r2SCAN+D3(BJ)-ATM gives a neutral N interstitial in Ti2In2N (R-3m) (35-atom cell) a density of states within about 0.4 eV of the Fermi level of 0.457 states/eV per atom.
DFT (r2SCAN) gives Ga₃AlN₂P₂ (P1) a volume of 15.3 Å³ per atom.